Q: What does HSE give for Ca2Ge4Se3S3 (#10) (at the lattice parameters of Ca2Sn4Se3S3)?
A: The electron effective mass is 0.24 m_e.

Q: What does r²SCAN+D3(BJ) give for C16H6S6 (#15) (external pressure of 6 GPa)?
A: The electron effective mass is 1.82 m_e.

Task: estimate the HSE result for BaSrLaTaO6 (Cm) (-1.5% uniaxial strain along [001]).
Answer: electron effective mass 0.77 m_e

Q: What does r²SCAN+D3(BJ) give for C10H18Br2N4O2Sn (#2)?
A: The electron effective mass is 2.21 m_e.

Q: What does r²SCAN give for MgCdZn4Se6 (#156)?
A: The electron effective mass is 0.13 m_e.

Task: estimate the SCAN result for HgGeTeO6 (#149).
Answer: electron effective mass 0.21 m_e

Task: estimate the r²SCAN result for AgPbSeF (P4/nmm) (-1% biaxial strain in the (001) plane) (remark: doubtful: two programs disagree under PBEsol).
Answer: electron effective mass 0.68 m_e

Task: estimate the GGA-PBEsol result for K2PdF3I (#38).
Answer: electron effective mass 0.94 m_e

Q: What does HSE give for Cs2K2HfS4 (#21)?
A: The electron effective mass is 0.55 m_e.

Q: What does GLLB-SC give for ZrMoWO8 (#8) (+1.5% uniaxial strain parallel to [010]) (remark: doubtful)?
A: The electron effective mass is 1.24 m_e.

Q: What does GGA-PBEsol give for BeHgZn2Se4 (#160) (+1% uniaxial strain parallel to [0001]) (remark: doubtful: the gap is so narrow that the bands may be inverted)?
A: The electron effective mass is 0.06 m_e.

Q: What does r²SCAN+rVV10 give for hexagonal SrNiO3 (P63/mmc)?
A: The electron effective mass is 1.33 m_e.

Q: What does OFR2 give for C48H20Cl4 (#2)?
A: The electron effective mass is 6.14 m_e.

Task: estimate the TASK result for Ba3GeS4 (P4/mmm).
Answer: electron effective mass 0.29 m_e

Q: What does r²SCAN+D3(BJ) give for C8H8N2Se2 (C2/c) (at 3 GPa)?
A: The electron effective mass is 0.90 m_e.

Task: estimate the HISS result for CaCdAs (#12).
Answer: electron effective mass 0.30 m_e